DFT results

reaction Rh(Me-amd)(CO)2* → Rh(Me-amd)(CO)* + CO* on Rh(111) precovered with 6.4 CH3 per nm², 1.57 nm² cell, Me-amd: N,N'-dimethylacetamidinate | optB88-vdW//rev-vdW-DF2 (remark: the same calculation in rev-vdW-DF2 missed its lab check on clean surfaces' barriers; the saddle has no imaginary mode on a rigid slab; any barrier to entering the layer is left out) | energy of the activated complex relative to the reactant in the gas phase -2.60 eV